First-principles data

With DFT (LDA), we obtain for a sheet of NbS2 (two layers, parallel, S over S) a density of states within about 0.2 eV of the Fermi level of 0.833 states/eV per atom and a binding energy of the two layers of 0.231 J/m².
With DFT (LDA), we obtain for Sn2Ge2SSeTe2 (No. 6) (2:2 superlattice) a volume of 25.6 Å³ per atom.
Calculations on InGaAsP (No. 25) with SevenNet-0 (machine-learned potential) yield a volume of 24.8 Å³ per atom.
Calculations on a sheet of indium(II) telluride with hybrid DFT (HSE06) yield an electron affinity of 3.54 eV.
Calculations on Zn2Cd2S2TeSe (P-421m) (2 + 2 superlattice) with PET-OMAD-S (machine-learned potential) yield a shear modulus (Hill average) of 20.87 GPa, a Young's modulus (Hill average) of 55.83 GPa, a Poisson's ratio (Hill average) of 0.338, a longitudinal speed of sound in a polycrystal of 4.027 km/s, a transverse speed of sound in a polycrystal of 1.994 km/s and an elastic Debye temperature of 228.6 K.
Calculations on a sheet of ScSbSe2Te with DFT (LDA) (remark: doubtful) yield an ionization potential of 4.65 eV.
With DFT (PBE), we obtain for Cd2Pb2SSeTe2 (No. 1) (2:2 superlattice) a density of 6.836 g/cm³, a mean distance to the nearest neighbour of 2.816 Å, a lattice constant a of 4.436 Å, a lattice constant b of 8.756 Å, a lattice constant c of 12.58 Å and a mean distance from Pb to its 6 nearest neighbours of 3.169 Å.
Calculations on Y4AlGaN6 (No. 164) (2:2 superlattice) with PET-OMAD-S (machine-learned potential) yield a volume of 12.4 Å³ per atom.
Calculations on a sheet of cobalt(IV) oxide (bilayer, one layer rotated by 180°, O directly above O) with DFT (LDA) yield a net magnetic moment of 0.27 μB per atom.
Calculations on a sheet of gallium monosulfide (bilayer, one layer rotated by 180°, S directly above S) with PBE+D3(BJ) yield an ionization potential of 6.09 eV.
With DFT (PBE), we obtain for Cs4LiAgBi2 (No. 38) (2:2 superlattice) a mean electron effective mass of 0.17 electron masses.
Calculations on Ba2Ag2BiAs (P-6m2) (1 + 1 superlattice) with DFT (PBEsol) yield a density of 7.285 g/cm³, a mean distance to the nearest neighbour of 2.992 Å, a lattice constant a of 4.760 Å, a lattice constant c of 8.997 Å, a mean distance from As to its 3 nearest neighbours of 2.748 Å and a mean distance from Bi to its 3 nearest neighbours of 2.748 Å.
With DFT (PBE), we obtain for CrFeN2 (P3m1) a density of states within about 0.4 eV of the Fermi level of 0.729 states/eV per atom, a spin polarisation near the Fermi level of 3.78 % and a largest spin moment on one atom of 1.723 μB.
Calculations on NiAuMgZn (No. 123) (1:1 superlattice) with DFT (r2SCAN) yield a density of states within about 0.4 eV of the Fermi level of 0.419 states/eV per atom.
Calculations on Fe2Rh2N (No. 123) with DFT (PBEsol) yield a net magnetic moment of 1.34 μB per atom.
With PBE+D3(BJ), we obtain for a sheet of zinc aluminum sulfide (bilayer, 180° twist, S on top of Al) a lattice constant a of 3.631 Å, a mean distance to the nearest neighbour of 2.281 Å, a height between the outermost atoms of 20.79 Å and a spacing of the two layers' centres of 11.79 Å.
With WC, we obtain for AlGaPAs (No. 160) (1:1 superlattice) a volume of 21.9 Å³ per atom.
Calculations on MnFeCo4Ni2 (No. 156) (1:1 superlattice) with DFT (r2SCAN) yield a net magnetic moment of 1.80 μB per atom.
Calculations on Al4SbAs3 (P3m1) with PW91 yield a hole mass (harmonic mean over directions) of 0.264 m_e.
With AM05, we obtain for BaLaAl2Si2 (P6mm) (1 + 1 superlattice) (remark: doubtful: it includes the strain energy of another functional's geometry) a formation energy of -0.38 eV per atom.
Calculations on B1 common salt with DFT (PBEsol) yield a mean electronic relative permittivity of 2.566, a long-wavelength refractive index (mean over directions) of 1.602 and a birefringence (extraordinary less ordinary index) of 0.000. Measurements on it find an electronic permittivity of 2.32 and a refractive index of 1.5443 (visible light).
Calculations on TaNbO4F2 (No. 47) (3:3 superlattice) with DFT (PBE) (remark: doubtful) yield a hole mass (harmonic mean over directions) of 1.682 m_e.
Calculations on a sheet of gallium monoselenide (two stacked monolayers, same orientation, selenium over hollow sites) with PBE+D3(BJ) yield a calculated band gap of 1.50 eV.
Calculations on Zr2CN (No. 12) with r²SCAN+rVV10 yield a calculated band gap of 0.00 eV.
With revPBE+D3(BJ), we obtain for a sheet of Bi2S3 (two layers, turned 180°, S over S) an ionization potential of 6.17 eV.
Calculations on Ca4AsPO (No. 107) (3:3 superlattice) with DFT (PBEsol) yield a hole mass (harmonic mean over directions) of 0.368 m_e.
Calculations on SnGeTeSe (Cm) (2 + 2 superlattice) with TPSS (remark: doubtful: it includes the strain energy of another functional's geometry) yield a formation energy of -0.28 eV per atom.
Calculations on TaVN2 (No. 44) with DFT (PBEsol) yield a volume of 9.6 Å³ per atom.
Calculations on B2AsSb (R3m) with DFT (LDA) yield a formation energy of 0.25 eV per atom.
Calculations on Cs2CdPbBr6 (No. 123) (1:1 superlattice) with DFT (PBEsol) yield a formation energy of -1.38 eV per atom.
With HSE06@PBE, we obtain for a sheet of WSeTe (double layer, 180° relative rotation, Te facing a hollow of the other layer) a calculated smallest direct gap of 1.460 eV.
With DFT (r2SCAN), we obtain for LaThZn4 (Pmmm) (1 + 1 superlattice) a density of states within about 0.4 eV of the Fermi level of 0.876 states/eV per atom.